Simulation summary

* wurtzite AlN (space group P63mc): HSE06@PBE calculated width of the largest electronic gap close to E<sub>F</sub> 5.535 eV, calculated energy of the lowest unoccupied state relative to the highest occupied state 5.535 eV; vs observed: band gap 6.2 eV (2H, direct)
* perovskite barium stannate: rev-vdW-DF2 calculated width of the largest electronic gap close to E<sub>F</sub> 0.669 eV, calculated energy of the lowest unoccupied state relative to the highest occupied state 0.669 eV; vs observed: band gap 3.1 eV (perovskite)
* monoclinic ordered Ga<sub>0.5</sub>Al<sub>0.5</sub>N (space group Cm, No. 8), neutral Ga vacancy defect (site 2 of 3), 24-atom supercell: PBE (remark: doubtful) calculated width of the largest electronic gap close to E<sub>F</sub> 1.624 eV
* orthorhombic Al<sub>2</sub>InN<sub>3</sub> (space group Cmc2<sub>1</sub>, No. 36): PBE+D3 calculated width of the largest electronic gap close to E<sub>F</sub> 2.041 eV, calculated energy of the lowest unoccupied state relative to the highest occupied state 2.041 eV